Relaxed structures from a DFT study of these cases:
- an N vacancy with added H near the interface of Si3N4 on the polar faces of GaN
- an N vacancy near the interface of Si3N4 on the polar faces of GaN

They can include metastable forms and reference structures, such as a clean host or a free molecule. Learned potentials proposed many of the starting structures, and made any amorphous part.

A periodic cell (Ga75H22N145Si50, charge -4), relaxed in r2SCAN:
292
Lattice="11.4786 0 0 -0.4415 11.4701 0 -0.2932 -0.2245 23.9293" pbc="T T T"
H 7.206 10.325 -0.001
N 10.16 1.235 0.435
N 0.042 6.628 0.531
N 9.187 4.408 0.68
N 1.681 0.445 0.794
N 6.988 1.975 0.769
N 3.84 2.724 0.825
N 0.771 3.575 0.829
N 6.128 4.997 0.771
N 2.144 8.859 0.77
N 10.525 9.641 0.754
N 4.304 11.116 0.751
N 3.093 5.798 0.856
N 8.301 7.358 0.906
N 5.26 8.094 0.863
N 7.406 10.415 0.983
Ga 8.726 2.505 1.267
Ga 10.133 7.846 1.345
Ga 9.218 10.971 1.321
Ga 0.405 1.684 1.365
Ga 5.694 3.183 1.422
Ga 10.954 4.879 1.426
Ga 1.799 7.037 1.371
Ga 3.897 9.352 1.444
Ga 0.833 10.194 1.36
Ga 6.526 0.285 1.456
Ga 3.362 0.909 1.451
Ga 2.602 4.113 1.472
Ga 7.846 5.568 1.469
Ga 4.762 6.311 1.5
Ga 6.984 8.622 1.559
N 0.343 1.76 3.322
N 8.785 2.512 3.259
N 10.966 4.841 3.332
N 1.699 7.096 3.331
N 10.12 7.847 3.285
N 3.841 9.437 3.311
N 0.778 10.15 3.314
N 9.202 10.951 3.279
N 6.52 0.208 3.386
N 3.45 0.986 3.381
N 5.65 3.28 3.361
N 2.576 4.035 3.396
N 7.877 5.548 3.37
N 7.026 8.625 3.427
N 4.838 6.412 3.457
Ga 1.668 0.461 3.983
Ga 10.077 1.238 3.993
Ga 6.997 1.999 3.98
Ga 3.895 2.757 4.035
Ga 0.813 3.528 4
Ga 9.208 4.273 3.994
Ga 3.061 5.845 4.032
Ga -0.037 6.613 4.025
Ga 8.353 7.343 4.012
Ga 2.105 8.891 3.985
Ga 10.511 9.654 3.965
Ga 7.434 10.412 4.032
Ga 4.314 11.17 4.04
Ga 6.091 5.065 4.054
Ga 5.226 8.281 4.322
N 1.657 0.474 5.939
N 10.066 1.198 5.942
N 7.007 1.936 5.928
N 0.813 3.51 5.939
N 9.237 4.24 5.931
N 8.444 7.276 5.921
N 2.007 8.912 5.906
N 10.483 9.651 5.909
N 3.892 2.747 5.969
N 6.159 4.927 5.963
N 3.077 5.783 5.958
N -0.016 6.573 5.959
N 7.406 10.327 5.962
N 4.296 11.219 5.971
Ga 6.823 8.338 6.487
Ga 3.86 9.351 6.46
Ga 6.536 0.143 6.59
Ga 3.417 0.984 6.625
Ga 0.348 1.739 6.604
Ga 8.746 2.47 6.591
Ga 5.672 3.193 6.609
Ga 2.593 4.041 6.605
Ga 10.994 4.792 6.588
Ga 7.898 5.531 6.556
Ga 1.79 7.098 6.58
Ga 10.131 7.866 6.588
Ga 0.754 10.166 6.594
Ga 9.145 10.868 6.6
Ga 4.975 6.363 6.696
H 4.122 7.769 6.737
N 6.535 0.199 8.547
N 8.742 2.496 8.543
N 10.991 4.796 8.542
N 7.887 5.556 8.496
N 1.727 7.092 8.528
N 10.103 7.901 8.541
N 6.972 8.618 8.496
N 3.886 9.406 8.506
N 3.418 0.984 8.562
N 0.354 1.743 8.558
N 5.665 3.217 8.553
N 2.564 4.008 8.558
N 0.795 10.142 8.551
N 9.196 10.906 8.559
N 4.787 6.234 8.662
Ga 9.204 4.299 9.128
Ga -0.045 6.613 9.126
Ga 8.311 7.361 9.097
Ga 5.2 8.088 9.114
Ga 1.676 0.446 9.241
Ga 10.07 1.223 9.183
Ga 6.974 1.962 9.216
Ga 0.83 3.508 9.236
Ga 6.137 4.997 9.184
Ga 3.009 5.783 9.211
Ga 2.15 8.879 9.18
Ga 7.41 10.379 9.155
Ga 4.295 11.16 9.183
Ga 3.891 2.745 9.26
Ga 10.535 9.68 9.265
N 8.341 7.388 11.031
N 10.036 1.253 11.122
N 9.197 4.343 11.06
N 6.156 5.03 11.105
N -0.062 6.64 11.055
N 5.232 8.09 11.075
N 7.42 10.407 11.135
N 4.261 11.133 11.107
N 1.616 0.42 11.161
N 6.972 1.966 11.191
N 3.905 2.775 11.184
N 0.821 3.526 11.237
N 2.987 5.802 11.158
N 2.138 8.844 11.163
N 10.538 9.73 11.302
Ga 10.968 4.866 11.634
Ga 6.438 0.15 11.74
Ga 8.748 2.562 11.7
Ga 7.865 5.635 11.704
Ga 4.79 6.291 11.678
Ga 10.086 7.9 11.719
Ga 6.989 8.61 11.684
Ga 3.924 9.346 11.73
Ga 0.341 1.7 11.831
Ga 5.655 3.272 11.834
Ga 1.684 7.061 11.803
Ga 9.118 10.998 11.819
Ga 2.624 4.03 11.932
Ga 0.928 10.139 11.958
Ga 3.364 0.963 12.097
H 0.152 1.515 13.374
N 8.983 2.935 13.56
N 10.812 5.198 13.584
N 8.102 5.777 13.634
N 4.908 6.277 13.592
N 10.01 7.816 13.634
N 7.015 8.321 13.605
N 5.71 11.216 13.574
N 5.726 3.575 13.734
N 1.42 7.116 13.743
H 4.375 1.537 13.797
N 2.976 4.312 13.81
N 4.044 8.779 13.766
N 9.066 -0.037 13.926
H 6.659 3.923 13.935
H 0.011 4.533 13.983
N 1.518 9.776 13.981
Si 9.17 4.562 14.069
Si 8.411 7.417 14.141
H 4.214 9.742 14.092
Si 5.479 7.722 14.181
Si 4.603 4.759 14.295
Si -0.198 6.834 14.252
H 0.467 2.635 14.435
H 9.388 10.955 14.446
Si 2.393 8.341 14.473
Si 5.545 1.073 14.59
Si 7.019 11.067 14.62
Si 8.817 1.677 14.691
N 0.581 3.366 15.148
N 7.247 1.283 15.238
Si 2.22 3.869 15.247
Si 0.898 10.576 15.269
N 1.523 0.778 15.545
N 9.231 4.326 15.741
N 10.676 10.619 15.714
N 10.088 1.813 15.917
N 3.381 2.687 15.857
N 5.706 7.645 15.907
N 8.489 7.827 15.868
N 4.64 0.292 16.011
N -0.365 6.774 16.019
N 6.648 10.137 15.997
Si 10.631 3.433 16.149
N 4.704 4.841 16.07
N 2.822 8.032 16.18
Si -0.103 0.788 16.288
Si 3.046 1.124 16.3
H 9.099 5.125 16.343
N 1.964 5.214 16.411
Si 7.061 8.545 16.463
Si 4.575 3.322 16.917
Si 9.831 7.567 16.897
Si 4.39 7.883 16.909
N 1.312 10.014 16.931
H 6.413 1.981 17
Si 5.284 10.779 16.971
Si 0.518 5.723 17.145
Si 3.466 5.357 17.195
Si -0.339 10.185 17.323
N 11.077 4.18 17.606
Si 2.537 9.134 17.61
N 4.289 9.488 17.622
N 5.726 2.328 17.68
H 6.825 6.03 17.843
N 2.602 1.322 17.947
N -0.137 0.301 18.028
N 10.327 8.895 17.957
N 9.413 6.42 18.094
N 4.07 6.659 18.111
N 6.884 0.087 18.198
N 3.546 3.966 18.185
N 7.122 8.72 18.182
H 2.026 0.6 18.35
H 8.775 2.108 18.599
N 0.621 6.716 18.593
Si 7.943 5.976 18.796
Si 2.693 2.716 18.917
Si 7.396 10.325 18.89
Si 10.07 3.862 19.039
Si 5.94 1.264 19.126
N 9.64 2.181 19.13
N 8.364 4.408 19.334
Si 10.37 0.666 19.432
Si 10.582 6.487 19.373
N 2.111 8.822 19.353
N 8.995 10.644 19.526
Si 6.513 8.096 19.738
Si 10.13 9.273 19.655
Si 4.287 6.253 19.822
N 4.986 -0.067 19.94
N 1.307 3.012 19.947
Si 1.617 7.242 19.946
N 3.807 2.301 20.132
N 10.934 4.949 20.071
N 5.443 4.889 20.164
N 2.576 5.832 20.277
N 7.515 6.832 20.26
N 9.919 7.746 20.323
N 4.908 7.894 20.291
N 6.647 9.73 20.323
N 6.404 2.466 20.353
Si 7.123 4.028 20.438
N 2.15 0.303 20.514
Si 1.132 4.63 20.607
N -0.015 9.87 20.62
Si 1.732 10.047 20.589
Si 3.784 0.738 20.783
Si 4.904 3.358 20.751
Si 4.793 9.732 20.797
Si 1.141 1.59 21.047
N 10.999 0.926 21.14
H -0.374 10.69 21.126
Si 8.712 7.352 21.474
H 0.188 8.216 21.527
N 0.72 7.348 21.565
N 3.155 9.873 21.671
Si 7.272 10.086 21.918
N 8.373 0.278 22.142
N 7.369 4.291 22.175
N 0.782 4.817 22.314
N 8.223 8.738 22.303
N 4.527 3.637 22.407
N 9.559 6.01 22.357
N 5.541 10.152 22.392
H 7.582 0.802 22.537
N 4.09 0.945 22.453
Si 9.812 1.253 22.516
N 1.685 2.301 22.524
N 10.128 3.028 22.513
H 5.512 6.114 22.549
Si -0.15 6.225 22.659
Si 8.973 4.386 22.844
Si 3.438 2.407 23.042
Si 0.389 3.345 23.045
Si 5.788 4.724 22.96
Si 4.066 10.84 22.953
H 1.884 8.606 23.678
H 10.141 9.398 23.664
H 7.95 7.276 23.826
H 5.005 7.871 23.774

A periodic cell (Ga75H22N145Si50, charge +1, net moment 1 μB), relaxed in r2SCAN:
292
Lattice="11.4786 0 0 -0.4415 11.4701 0 -0.2932 -0.2245 23.9293" pbc="T T T"
H 7.251 10.426 0.001
N 10.17 1.242 0.441
N 0.045 6.629 0.542
N 9.19 4.405 0.687
N 1.696 0.438 0.849
N 6.994 1.98 0.812
N 3.844 2.716 0.845
N 0.77 3.572 0.837
N 6.137 4.989 0.769
N 2.181 8.859 0.837
N 10.551 9.641 0.772
N 4.31 11.094 0.79
N 3.072 5.779 0.894
N 8.329 7.344 0.904
N 5.279 8.087 0.887
N 7.433 10.444 0.993
Ga 8.745 2.504 1.245
Ga 10.155 7.843 1.329
Ga 9.254 10.989 1.301
Ga 0.411 1.687 1.353
Ga 5.691 3.184 1.411
Ga 10.956 4.877 1.415
Ga 4.769 6.268 1.402
Ga 1.788 7.031 1.36
Ga 0.85 10.188 1.378
Ga 6.527 0.29 1.452
Ga 3.382 0.905 1.458
Ga 2.587 4.082 1.464
Ga 7.854 5.558 1.456
Ga 7.044 8.64 1.463
Ga 3.928 9.345 1.487
N 0.365 1.746 3.334
N 8.797 2.509 3.271
N 10.967 4.833 3.338
N 1.696 7.089 3.349
N 10.127 7.852 3.295
N 9.244 10.951 3.283
N 6.532 0.204 3.408
N 3.485 0.942 3.416
N 5.652 3.278 3.38
N 2.576 4.003 3.41
N 7.873 5.556 3.381
N 4.825 6.347 3.413
N 7.069 8.64 3.379
N 3.932 9.353 3.434
N 0.83 10.124 3.356
Ga 5.317 8.115 3.917
Ga 1.685 0.453 3.984
Ga 10.101 1.25 3.985
Ga 7.012 2.009 3.957
Ga 3.902 2.733 4.031
Ga 0.804 3.512 3.995
Ga 9.21 4.269 3.98
Ga 6.104 5.042 4.031
Ga 3.019 5.809 3.974
Ga -0.049 6.598 4.009
Ga 8.38 7.338 3.978
Ga 2.12 8.854 4.015
Ga 10.542 9.652 3.962
Ga 7.483 10.454 3.969
Ga 4.351 11.155 4.067
H 5.738 8.289 5.627
N 6.985 1.996 5.932
N 9.188 4.279 5.932
N 2.964 5.77 5.938
N 8.367 7.337 5.928
N 10.514 9.65 5.926
N 7.475 10.458 5.929
N 1.683 0.453 5.961
N 10.089 1.238 5.95
N 3.896 2.723 5.984
N 0.787 3.502 5.951
N 6.07 5.091 5.977
N -0.082 6.569 5.956
N 2.072 8.858 5.962
N 4.341 11.083 6.014
Ga 7.159 8.683 6.547
Ga 6.548 0.209 6.603
Ga 3.44 0.944 6.631
Ga 0.372 1.73 6.629
Ga 8.749 2.495 6.588
Ga 5.656 3.254 6.602
Ga 2.546 3.984 6.61
Ga 10.959 4.779 6.593
Ga 7.865 5.561 6.568
Ga 1.681 7.065 6.603
Ga 10.122 7.876 6.6
Ga 0.776 10.161 6.628
Ga 9.233 10.939 6.609
Ga 4.663 6.258 6.668
Ga 3.775 9.34 6.681
N 8.746 2.493 8.537
N 5.654 3.234 8.546
N 10.978 4.784 8.542
N 7.864 5.563 8.498
N 1.699 7.081 8.54
N 10.092 7.903 8.545
N 6.964 8.619 8.459
N 6.533 0.191 8.556
N 3.435 0.959 8.579
N 0.377 1.719 8.598
N 2.561 4.008 8.563
N 4.765 6.269 8.584
N 3.866 9.356 8.587
N 0.8 10.142 8.594
N 9.199 10.904 8.564
Ga 9.193 4.296 9.133
Ga -0.076 6.592 9.147
Ga 8.319 7.346 9.117
Ga 5.213 8.073 9.143
Ga 10.073 1.225 9.203
Ga 6.983 1.977 9.194
Ga 3.884 2.745 9.229
Ga 6.125 5.003 9.177
Ga 2.975 5.785 9.229
Ga 7.427 10.399 9.185
Ga 4.309 11.149 9.196
Ga 1.693 0.437 9.295
Ga 0.815 3.504 9.254
Ga 2.097 8.846 9.252
Ga 10.529 9.678 9.295
N 8.328 7.377 11.025
N 10.05 1.238 11.137
N 9.186 4.338 11.052
N 6.132 4.977 11.118
N -0.072 6.63 11.061
N 5.238 8.043 11.071
N 7.416 10.386 11.146
N 4.267 11.089 11.122
N 6.982 1.956 11.156
N 3.885 2.75 11.177
N 0.816 3.52 11.245
N 2.99 5.795 11.16
N 2.132 8.825 11.193
N 1.704 0.42 11.268
N 10.541 9.739 11.318
Ga 6.466 0.152 11.723
Ga 8.763 2.562 11.704
Ga 10.949 4.862 11.663
Ga 7.862 5.621 11.724
Ga 4.787 6.246 11.713
Ga 10.079 7.893 11.735
Ga 6.987 8.583 11.71
Ga 5.657 3.208 11.789
Ga 1.66 7.043 11.833
Ga 3.922 9.277 11.761
Ga 3.473 0.958 11.879
Ga 0.338 1.703 11.861
Ga 2.592 4.042 11.94
Ga 9.114 10.996 11.877
Ga 0.917 10.099 12.027
H 0.196 1.506 13.396
H 3.722 1.103 13.451
N 6.101 -0.007 13.553
N 8.94 2.946 13.552
N 10.788 5.195 13.59
N 8.077 5.772 13.634
N 5.009 6.096 13.604
N 9.991 7.815 13.629
N 6.979 8.277 13.593
N 1.396 7.119 13.747
N 4.055 8.675 13.743
N 2.95 4.267 13.805
N 9.026 -0.019 13.928
N 5.578 3.124 13.87
H -0.02 4.53 14.011
N 1.562 9.807 13.961
H 6.551 3.375 14.088
Si 9.144 4.567 14.088
H 4.259 9.611 14.129
Si 8.397 7.415 14.155
Si 5.492 7.603 14.2
Si -0.224 6.831 14.271
Si 4.555 4.642 14.363
H 0.447 2.653 14.458
Si 2.379 8.328 14.489
H 9.325 10.956 14.479
Si 5.609 1.322 14.591
Si 6.961 11.161 14.621
Si 8.838 1.707 14.713
N 0.549 3.396 15.154
N 7.262 1.362 15.285
Si 2.174 3.896 15.275
Si 0.894 10.593 15.256
N 1.522 0.8 15.507
N 10.669 10.638 15.678
N 9.2 4.32 15.753
N 4.659 0.451 15.908
N 10.098 1.829 15.909
N 3.369 2.73 15.854
N 5.692 7.64 15.909
N 8.467 7.851 15.859
N 6.59 10.163 15.93
N -0.389 6.782 16.018
N 4.712 4.824 16.091
Si 10.612 3.453 16.178
N 2.804 8.035 16.173
Si -0.102 0.798 16.284
Si 3.021 1.168 16.284
H 9.037 5.108 16.367
N 1.955 5.247 16.401
Si 7.038 8.578 16.448
Si 9.804 7.577 16.902
Si 4.375 7.919 16.906
N 1.289 10.02 16.896
Si 5.273 10.855 16.924
Si 4.542 3.332 16.987
H 6.431 2.055 17.074
Si 3.45 5.384 17.208
Si 0.502 5.745 17.156
Si -0.364 10.19 17.3
N 4.249 9.569 17.534
N 11.074 4.202 17.617
Si 2.511 9.162 17.606
N 5.7 2.352 17.727
H 6.811 6.035 17.844
N 2.598 1.34 17.933
N 10.303 8.908 17.942
N -0.143 0.308 18.005
N 9.398 6.426 18.092
N 4.066 6.689 18.106
N 6.858 0.109 18.177
N 3.5 3.992 18.204
N 7.088 8.756 18.158
H 2.05 0.6 18.345
N 0.609 6.741 18.591
H 8.747 2.13 18.652
Si 7.929 5.981 18.799
Si 2.675 2.721 18.94
Si 7.377 10.35 18.884
N 9.645 2.196 19.126
Si 10.066 3.877 19.057
Si 5.921 1.264 19.157
N 8.359 4.417 19.342
N 2.112 8.844 19.341
Si 10.365 0.676 19.42
Si 10.57 6.503 19.373
N 8.983 10.662 19.508
Si 10.116 9.288 19.647
Si 6.505 8.115 19.723
Si 4.28 6.268 19.829
Si 1.61 7.261 19.943
N 4.983 -0.074 19.961
N 1.3 3.018 19.968
N 3.812 2.294 20.132
N 10.933 4.969 20.081
N 5.433 4.894 20.177
N 2.569 5.852 20.275
N 7.503 6.852 20.254
N 9.907 7.762 20.321
N 4.898 7.914 20.279
N 6.644 9.744 20.322
N 6.404 2.464 20.378
Si 7.119 4.028 20.44
N 2.148 0.31 20.517
Si 1.131 4.646 20.611
N -0.024 9.882 20.603
Si 1.721 10.056 20.59
Si 3.781 0.733 20.802
Si 4.899 3.36 20.761
Si 4.786 9.727 20.808
N 10.994 0.931 21.138
Si 1.135 1.591 21.057
H -0.385 10.695 21.119
Si 8.701 7.367 21.469
H 0.17 8.229 21.524
N 0.713 7.366 21.567
N 3.143 9.867 21.687
Si 7.269 10.084 21.917
N 8.37 0.28 22.145
N 7.369 4.297 22.181
N 0.786 4.827 22.325
N 8.215 8.739 22.328
N 4.522 3.633 22.423
N 9.555 6.023 22.367
N 5.538 10.138 22.414
H 7.56 0.831 22.453
N 4.084 0.933 22.482
Si 9.809 1.259 22.49
N 1.68 2.294 22.544
N 10.127 3.034 22.521
H 5.498 6.122 22.571
Si -0.154 6.234 22.643
Si 8.976 4.394 22.835
Si 5.792 4.722 22.94
Si 3.433 2.401 23.048
Si 0.387 3.35 23.041
Si 4.058 10.821 22.96
H 1.951 8.636 23.743
H 10.188 9.402 23.68
H 8.004 7.236 23.818
H 4.992 7.911 23.794

A periodic cell (Ga75H22N145Si50), relaxed in r2SCAN:
292
Lattice="11.4786 0 0 -0.4415 11.4701 0 -0.2932 -0.2245 23.9293" pbc="T T T"
N 10.179 1.244 0.442
N 0.052 6.629 0.54
N 9.192 4.405 0.689
N 1.705 0.438 0.848
N 6.992 1.984 0.814
N 0.776 3.574 0.84
N 6.14 4.99 0.77
N 2.186 8.858 0.835
N 10.56 9.644 0.776
N 4.316 11.095 0.79
N 3.849 2.715 0.85
N 3.079 5.78 0.877
N 8.345 7.334 0.883
N 5.283 8.089 0.862
N 7.449 10.474 0.974
Ga 8.744 2.505 1.258
Ga 10.163 7.846 1.335
Ga 9.269 10.995 1.319
Ga 0.422 1.687 1.362
Ga 5.695 3.189 1.43
Ga 10.959 4.876 1.422
Ga 4.771 6.275 1.41
Ga 1.798 7.029 1.37
Ga 7.063 8.655 1.394
Ga 0.861 10.188 1.39
Ga 6.528 0.296 1.471
Ga 3.388 0.903 1.474
Ga 2.597 4.089 1.475
Ga 7.855 5.561 1.466
Ga 3.934 9.342 1.488
N 0.374 1.748 3.338
N 8.797 2.511 3.276
N 10.968 4.831 3.341
N 1.702 7.085 3.349
N 10.139 7.855 3.293
N 7.108 8.656 3.297
N 9.26 10.959 3.289
N 6.534 0.205 3.416
N 3.495 0.936 3.426
N 5.654 3.288 3.391
N 2.584 4.006 3.414
N 7.873 5.562 3.384
N 4.829 6.36 3.404
N 3.939 9.347 3.423
N 0.842 10.123 3.36
Ga 5.356 8.131 3.892
Ga 1.693 0.45 3.998
Ga 10.107 1.257 3.995
Ga 7.008 2.012 3.976
Ga 3.905 2.73 4.047
Ga 0.812 3.515 4.006
Ga 9.207 4.276 3.989
Ga 3.028 5.813 4.006
Ga -0.043 6.598 4.014
Ga 8.381 7.353 3.969
Ga 2.132 8.848 4.038
Ga 10.554 9.654 3.973
Ga 7.492 10.45 3.964
Ga 6.096 5.061 4.059
Ga 4.355 11.133 4.097
H 5.955 8.411 5.429
N 6.969 2.008 5.944
N 9.173 4.283 5.938
N 8.377 7.345 5.92
N 10.518 9.655 5.932
N 7.495 10.482 5.926
N 1.685 0.45 5.968
N 10.093 1.25 5.956
N 3.894 2.702 5.994
N 0.785 3.5 5.957
N 6.031 5.148 5.995
N 2.948 5.753 5.952
N -0.097 6.562 5.956
N 2.053 8.85 5.972
N 4.343 11.009 6.033
Ga 7.166 8.698 6.534
Ga 6.531 0.199 6.596
Ga 3.463 0.895 6.631
Ga 0.381 1.73 6.632
Ga 8.737 2.497 6.589
Ga 5.639 3.301 6.601
Ga 2.557 3.988 6.612
Ga 10.95 4.775 6.593
Ga 7.838 5.576 6.562
Ga 1.668 7.055 6.597
Ga 10.122 7.879 6.597
Ga 0.797 10.149 6.63
Ga 9.241 10.948 6.608
Ga 4.619 6.502 6.654
Ga 3.868 9.099 6.668
N 8.74 2.493 8.541
N 5.648 3.236 8.549
N 10.97 4.782 8.546
N 7.857 5.566 8.499
N 1.689 7.076 8.543
N 10.086 7.903 8.546
N 6.958 8.622 8.452
N 6.527 0.19 8.558
N 3.432 0.956 8.583
N 0.373 1.718 8.605
N 2.553 4.003 8.57
N 4.752 6.265 8.609
N 3.852 9.352 8.611
N 0.794 10.144 8.602
N 9.196 10.907 8.568
Ga 9.181 4.299 9.128
Ga -0.08 6.592 9.144
Ga 8.309 7.35 9.11
Ga 5.197 8.069 9.146
Ga 10.068 1.227 9.2
Ga 6.972 1.976 9.185
Ga 3.88 2.741 9.221
Ga 6.103 5.014 9.163
Ga 2.979 5.783 9.222
Ga 2.099 8.847 9.245
Ga 7.419 10.398 9.175
Ga 4.297 11.13 9.181
Ga 1.694 0.435 9.293
Ga 0.811 3.504 9.251
Ga 10.525 9.678 9.288
N 8.323 7.378 11.024
N 10.046 1.239 11.139
N 9.18 4.338 11.053
N 6.129 4.977 11.118
N -0.08 6.63 11.063
N 5.238 8.044 11.085
N 7.413 10.386 11.143
N 4.262 11.091 11.122
N 6.978 1.954 11.155
N 3.88 2.75 11.178
N 0.809 3.52 11.248
N 2.981 5.794 11.165
N 2.122 8.823 11.199
N 1.703 0.423 11.278
N 10.536 9.739 11.32
Ga 6.461 0.149 11.714
Ga 8.756 2.562 11.698
Ga 10.943 4.861 11.657
Ga 7.854 5.621 11.717
Ga 4.781 6.245 11.705
Ga 10.073 7.894 11.731
Ga 6.983 8.585 11.71
Ga 3.916 9.277 11.749
Ga 5.654 3.211 11.778
Ga 1.655 7.042 11.83
Ga 3.478 0.959 11.873
Ga 0.333 1.705 11.861
Ga 2.588 4.043 11.934
Ga 9.109 10.995 11.865
Ga 0.912 10.099 12.021
H 0.186 1.512 13.398
N 6.097 -0.019 13.548
H 3.767 1.118 13.456
N 8.934 2.945 13.552
N 10.782 5.194 13.589
N 8.073 5.772 13.633
N 5.003 6.094 13.604
N 9.987 7.815 13.63
N 6.976 8.278 13.598
N 4.049 8.671 13.747
N 2.945 4.263 13.806
N 1.391 7.117 13.751
N 9.018 -0.017 13.93
N 5.571 3.124 13.868
H -0.024 4.53 14.006
N 1.559 9.806 13.966
H 6.544 3.371 14.087
Si 9.139 4.567 14.083
H 4.254 9.61 14.125
Si 8.392 7.414 14.152
Si 5.486 7.602 14.196
Si -0.229 6.83 14.268
Si 4.551 4.639 14.358
H 0.44 2.654 14.453
Si 2.376 8.327 14.487
H 9.317 10.956 14.476
Si 5.586 1.315 14.571
Si 6.953 11.162 14.619
Si 8.826 1.705 14.71
N 0.544 3.392 15.155
N 7.247 1.361 15.278
Si 2.17 3.893 15.273
Si 0.89 10.591 15.258
N 1.515 0.798 15.509
N 10.665 10.636 15.682
N 9.195 4.321 15.751
N 4.65 0.444 15.907
N 10.088 1.827 15.91
N 3.362 2.726 15.855
N 5.688 7.638 15.908
N 8.464 7.849 15.86
N 6.586 10.162 15.93
N -0.393 6.78 16.018
N 4.708 4.819 16.09
Si 10.605 3.451 16.174
N 2.799 8.032 16.176
Si -0.11 0.797 16.283
Si 3.016 1.163 16.285
H 9.038 5.111 16.362
N 1.952 5.243 16.402
Si 7.033 8.576 16.443
Si 9.802 7.576 16.901
Si 4.371 7.916 16.904
N 1.286 10.022 16.901
Si 5.268 10.853 16.921
Si 4.537 3.328 16.983
H 6.42 2.046 17.064
Si 3.447 5.381 17.206
Si 0.499 5.743 17.153
Si -0.367 10.191 17.302
N 4.246 9.566 17.535
N 11.069 4.199 17.615
Si 2.508 9.159 17.606
N 5.696 2.348 17.722
H 6.811 6.032 17.841
N 2.594 1.337 17.935
N 10.302 8.907 17.943
N -0.147 0.309 18.006
N 9.397 6.425 18.091
N 4.065 6.685 18.104
N 6.855 0.108 18.175
N 3.498 3.989 18.203
N 7.086 8.755 18.156
H 2.048 0.597 18.349
N 0.608 6.738 18.589
H 8.746 2.127 18.653
Si 7.928 5.979 18.798
Si 2.674 2.718 18.941
Si 7.374 10.348 18.882
N 9.642 2.194 19.129
Si 10.063 3.875 19.055
Si 5.918 1.263 19.154
N 8.357 4.415 19.34
N 2.11 8.841 19.342
Si 10.364 0.675 19.424
Si 10.57 6.5 19.372
N 8.981 10.661 19.507
Si 10.114 9.286 19.647
Si 6.504 8.113 19.721
Si 4.279 6.265 19.827
Si 1.609 7.258 19.943
N 4.98 -0.074 19.957
N 1.299 3.016 19.968
N 3.813 2.292 20.13
N 10.932 4.966 20.078
N 5.432 4.891 20.173
N 2.568 5.849 20.274
N 7.503 6.851 20.25
N 9.908 7.76 20.318
N 4.897 7.912 20.277
N 6.641 9.743 20.319
N 6.403 2.462 20.375
Si 7.119 4.027 20.442
N 2.147 0.309 20.518
Si 1.129 4.643 20.613
N -0.025 9.881 20.602
Si 1.721 10.054 20.591
Si 3.78 0.732 20.804
Si 4.899 3.358 20.762
Si 4.784 9.728 20.807
N 10.994 0.929 21.14
Si 1.135 1.59 21.061
H -0.385 10.695 21.117
Si 8.703 7.364 21.467
H 0.17 8.226 21.523
N 0.713 7.363 21.564
N 3.143 9.868 21.685
Si 7.267 10.079 21.915
N 8.37 0.278 22.143
N 7.371 4.294 22.18
N 0.785 4.824 22.323
N 8.219 8.739 22.317
H 7.56 0.832 22.445
N 4.524 3.63 22.423
N 9.557 6.02 22.363
N 5.536 10.139 22.407
N 4.086 0.933 22.481
Si 9.811 1.257 22.502
N 1.683 2.294 22.544
N 10.13 3.033 22.521
H 5.502 6.114 22.565
Si -0.151 6.233 22.649
Si 8.978 4.391 22.84
Si 5.794 4.717 22.948
Si 0.391 3.35 23.047
Si 4.06 10.822 22.966
Si 3.436 2.399 23.057
H 1.951 8.632 23.742
H 10.198 9.41 23.684
H 8.044 7.181 23.796
H 4.967 7.901 23.769
H 7.006 10.324 23.911
